DFT results

formula & space group & system & method & remark & result & experiment \\
\hline
NaCl-type SnSe & - & substitutional cobalt impurity at the tin site, 6.25% Co & r²SCAN & - & largest spin moment on one atom 2.398 μB & - \\
Ca3Pd2Sn3 & P-1 & - & HISS & - & density of states within about 0.4 eV of the Fermi level 0.306 states/eV per atom & - \\
HfVTa2Ge2 & I4mm & - & HSE06 & - & density of states within about 0.4 eV of the Fermi level 0.318 states/eV per atom & - \\
AlYGe$_2$O$_7$ & #5 & - & r2SCANh & - & computed widest gap near the Fermi level 5.340 eV; computed gap between filled and empty levels 5.340 eV & - \\
Al$_2$Ni$_2$Sc & #129 & substitutional tantalum impurity at the scandium site, 1 in 8 & r2SCAN+SOC & doubtful: it includes the strain energy of another functional's geometry & substitution energy 1.6 eV & - \\
Bi$_2$Pt$_3$Se$_2$ & #199 & - & HSE06 & - & density of states within about 0.4 eV of the Fermi level 0.197 states/eV per atom & - \\
Cu$_2$Ca$_3$O$_5$ (010) & #71 & 5.7 Å film & r²SCAN & - & electron affinity 3.6 eV & - \\
ordered Na$_{0.25}$Li$_{0.75}$S & #21 & - & vdW-DF3-opt1 & - & electron effective mass 0.73 electron masses & - \\
alpha-RbN$_3$ & - & substitutional radium impurity at the rubidium site, 1 in 8 & GGA-PBEsol & doubtful & net spin moment of the cell 0.171 μB; largest spin moment on one atom 0.009 μB & - \\
corundum-type V$_2$O$_3$ & - & - & vdW-DF2 & - & density of states within about 0.4 eV of the Fermi level 0.717 states/eV per atom; spin polarisation near the Fermi level 83.14 %; largest spin moment on one atom 1.881 μB & ordered moment 1.2 μB (for V) \\
Cu$_4$Sc$_3$Si$_4$ & #12 & substitutional lead impurity at the silicon site (3-fold site), 1 in 12 & r²SCAN & - & density of states within about 0.4 eV of the Fermi level 0.240 states/eV per atom & - \\
ilmenite SnCdO$_3$ & #148 & substitutional rhodium impurity at the tin site, 1 in 8 & GGA-PBEsol & - & net spin moment of the cell 1 μB; largest spin moment on one atom 0.511 μB & - \\
AgCsBr$_2$ & #129 & - & LDA & - & computed smallest direct gap 1.914 eV & - \\
MgNb2Ir2 & P4/mbm & W substituting for Nb, 1 in 12 & GGA-PBEsol & - & substitution energy 0.8 eV & - \\
Cd$_7$S$_4$Se$_3$ & #146 & substitutional phosphorus impurity at the sulfur site (site 1 of 2), 1 in 8 & r²SCAN & doubtful & net spin moment of the cell 1 μB; largest spin moment on one atom 0.154 μB & - \\
MnYC$_2$ & #194 & - & GGA-PBEsol & - & lattice constant a 3.358 Å; lattice constant c 9.391 Å & - \\